Simulation summary

an O vacancy near the interface of Al2O3 on In-terminated InAs(001) (1.1 Å into the amorphous Al2O3 from interface 2, the lower cation-terminated (001) face of InAs against Al2O3, at a site bonded to 2 Al + 1 In, Fermi level at the VBM of InAs, against O2 molecules) was studied in HISS (remark: one site in one model; not converged with the cell's size; a lower structure may be missing; not checked against measurements), where its formation energy of the defect with charge q = +2 equals 3.14 eV.